Computed values

Formula & Space group & Functional & Result \\
\hline
La2AgSi3 & P-6m2 & PBEsol & elastic modulus C33 120.2 GPa; elastic modulus C44 59.46 GPa; Hill-averaged Poisson ratio 0.302; longitudinal acoustic velocity (polycrystalline average) 4.839 km s⁻¹; v_t (polycrystal) 2.579 km s⁻¹; Θ_D (elastic) 306.4 K \\
Zr2TiAl3 & P63/mmc & PBEsol & elastic modulus C33 201.3 GPa; elastic modulus C44 61.09 GPa; Hill-averaged Poisson ratio 0.261; longitudinal acoustic velocity (polycrystalline average) 6.502 km s⁻¹; v_t (polycrystal) 3.697 km s⁻¹; Θ_D (elastic) 466.7 K \\
Cs2YbBr4 & I4/mmm & r2SCAN & elastic modulus C33 33.70 GPa; elastic modulus C44 4.04 GPa; Hill-averaged Poisson ratio 0.302; longitudinal acoustic velocity (polycrystalline average) 2.535 km s⁻¹; v_t (polycrystal) 1.351 km s⁻¹; Θ_D (elastic) 130.7 K \\
Hf3Ru2Pd & P4/mmm & PBEsol & elastic modulus C33 230.5 GPa; elastic modulus C44 73.95 GPa; Hill-averaged Poisson ratio 0.340; longitudinal acoustic velocity (polycrystalline average) 4.527 km s⁻¹; v_t (polycrystal) 2.228 km s⁻¹; Θ_D (elastic) 289.9 K \\
MgYPd5P2 & P4/mmm & r2SCAN & elastic modulus C33 211.0 GPa; elastic modulus C44 71.80 GPa; Hill-averaged Poisson ratio 0.327; longitudinal acoustic velocity (polycrystalline average) 5.189 km s⁻¹; v_t (polycrystal) 2.634 km s⁻¹; Θ_D (elastic) 350.2 K \\
Zr2NbCN2 & I4/mmm & PBEsol & elastic modulus C33 557.6 GPa; elastic modulus C44 136.5 GPa; Hill-averaged Poisson ratio 0.238; longitudinal acoustic velocity (polycrystalline average) 8.256 km s⁻¹; v_t (polycrystal) 4.839 km s⁻¹; Θ_D (elastic) 706.1 K \\
TiCu3Al2 & P63/mmc & PBEsol & elastic modulus C33 234.0 GPa; elastic modulus C44 56.86 GPa; Hill-averaged Poisson ratio 0.298; longitudinal acoustic velocity (polycrystalline average) 6.095 km s⁻¹; v_t (polycrystal) 3.272 km s⁻¹; Θ_D (elastic) 458.5 K \\
La3Rh9B2Ge & P-3m1 & PBEsol & elastic modulus C33 183.1 GPa; elastic modulus C44 75.76 GPa; Hill-averaged Poisson ratio 0.404 \\